Compound, System, Functional, Remark, Transition level above valence band of 4H-SiC (+2/0) [eV]
"B_C with added H near the interface of SiO2 on the 4H polytype of SiC, (11-20) face", 2.2 Å into the 4H-SiC from interface 1, HSE06 hybrid DFT, one site in one model; the passivant doesn't stay bonded at the defect; includes a wider rearrangement of the stack; its depth differs with its charge; this method missed its lab check, 0.30